First-principles data

1. O interstitial in amorphous InGaZnO4, at a site where it rests at charge 0 as a peroxide ion, with O bonded to Ga at 2.00 Å, Zn at 2.28 Å, and O bonded to Ga at 1.93 Å, Zn at 2.14 Å, In at 2.43 Å: HISS (remark: a learned potential made the glass; not checked against measurements, and a related check on crystals missed; a single hole may be bound too weakly; one site in one model; includes a lasting rearrangement of the glass; a lower form of another sort isn't counted) effective Hubbard correlation energy U of the defect -1.54 eV